SnS2 (I4/m), +1.5% uniaxial strain parallel to [001] by PBEsol → V/N 26.6 Å^3/atom